Calculated properties

Formula, Symmetry, System, Method, θD from elastic constants [K], experiment
In4V2O7, "P-3m1, #164", -, GGA-PBE, 176.5, -
La2PbSnO6, "R-3, #148", -, GGA-PBEsol, 314.2, -
galena (PbS), "Fm-3m, #225", starting from the Pmmn structure, PET-MAD-S 1.6 (machine-learned potential), 213.8, "Debye temperature 229 K (rock salt, 300 K)"
CSi7, "P-4m2, #115", -, GGA-PBEsol, 654.1, -